Computed values

compound, space group, system, method, remark, result
La2Zn4Al3Si, P-4m2, -, DFT (r2SCAN), -, cell parameter a 4.315 angstrom; length of lattice vector c 10.51 angstrom
Cr6AlP, Pm-3, -, hybrid DFT (HSE06), -, density of states within about 0.4 eV of the Fermi energy 0.487 states/eV per atom
YAgSnTe3, P2_1/m, -, PET-OMAD-S (machine-learned potential), -, incompressibility 41 GPa
ZrTi2Fe3(110), P4/mmm, 4.2 Å slab, DFT (r2SCAN), doubtful, density of states within about 0.2 eV of the Fermi energy 0.884 states/eV per atom; spin polarisation of the electronic states near the Fermi level -23.80 %; largest on-site spin moment 2.473 μ_B
Sr2Au3AgAl4, C222, -, hybrid DFT (HSE06), -, density of states within about 0.4 eV of the Fermi energy 0.401 states/eV per atom
Cr3C2, Cmcm, "N substituting for C (6-fold site), 1 in 12", DFT (r2SCAN), -, cell parameter a 2.803 angstrom; b-axis lattice constant 9.172 angstrom; length of lattice vector c 6.837 angstrom; mean dopant-site bond length (CN = 6) 1.971 angstrom; volume change per atom -0.291 %
Pd2AuCu2, -, "(001) surface slab, thickness ≈ 9 Å, indexed as {110} in the underlying tetragonal cell", hybrid DFT (HSE06), -, work function 4.65 eV
ZrTiSe2Te2, -, "neutral Te-on-Se antisite in a sheet, 36-atom cell", DFT (r2SCAN), -, vertical distance between the top and bottom atoms 3.607 angstrom; mean radial shift ⟨Δr⟩ of the defect's first neighbours (negative if inward) 0.040 angstrom; largest host-atom relaxation distance 0.073 angstrom
SrZn2O3, Immm, "Ga substitutional on Zn (GaZn), 1 of 18 replaced", r2SCAN+D3(BJ), -, theoretical largest gap near E_F 1.856 eV; theoretical energy of the lowest unoccupied state relative to the highest occupied state 0.000 eV
Ca2Au4AgAl3, C222, "In substitutional on Au (InAu) (site 2 of 3), 1 of 12 replaced", DFT (r2SCAN), -, cell parameter a 6.232 angstrom; b-axis lattice constant 6.127 angstrom; length of lattice vector c 10.91 angstrom; mean dopant-site bond length (CN = 4) 2.745 angstrom; volume change per atom 1.117 %
Zr3N2, R-3c, "neutral N vacancy (VN), 30-atom simulation cell, Zr-rich chemical potentials", MACE-MPA-0 (machine-learned potential), -, defect formation energy -0.06 eV
MgAuSb, -, "(110) surface slab, roughly 11 angstroms thick, using the ordered phase's crystallographic axes", TASK, -, work function 3.75 eV
SrTi2O5, C2, "neutral Ti vacancy (VTi) (site 3 of 3), simulation box of 48 atoms", r2SCAN+D3(BJ), -, total spin moment m_s of the cell 0.000 μ_B; largest on-site spin moment 0.816 μ_B
Ag2In2SSe3, C2, "Cl substitutional on S (ClS), 1 of 4 replaced", hybrid DFT (HSE06), -, theoretical largest gap near E_F 0.974 eV; theoretical energy of the lowest unoccupied state relative to the highest occupied state 0.000 eV
CaPt3PdB, P6/mmm, "neutral B vacancy (VB), vs. pure elements, 36 atoms/cell", DFT (r2SCAN), -, defect formation energy 1.06 eV
ScGe2Sb3Te8, Cm, -, rVV10, -, formation energy per atom -0.13 eV per atom
In2Ga2S3Te, Pm, -, DFT (r2SCAN), -, cell parameter a 4.943 angstrom; b-axis lattice constant 3.918 angstrom; length of lattice vector c 10.40 angstrom
W7Cr6, R-3m, -, hybrid DFT (HSE06), -, theoretical band-gap energy 0.00 eV
SrZn2P2, I4/mmm, -, hybrid DFT (HSE06), -, electron effective mass m* 0.27 m_e
BaMo3Te3(0001), P6_3/m, 9.1 Å slab, hybrid DFT (HSE06), -, density of states within about 0.2 eV of the Fermi energy 0.364 states/eV per atom
Y8GeSe3S3, R-3m, "neutral C interstitial, 30-atom cell", r2SCAN+SOC, -, density of states within about 0.4 eV of the Fermi energy 0.369 states/eV per atom
LaRh2P2, I4/mmm, -, r2SCAN+SOC, -, density of states within about 0.4 eV of the Fermi energy 0.383 states/eV per atom
BaPtSnGe2, I4mm, "neutral Ge-on-Pt antisite, 25-atom cell, from the pure elements", DFT-LDA, doubtful: it includes the strain energy of another functional's geometry, defect formation energy 1.66 eV
MoNi2Zn(110), P4/mmm, 5.6 Å slab, BEEF-vdW, doubtful: it includes the strain energy of another functional's geometry, surface formation energy 2.18 J/m^2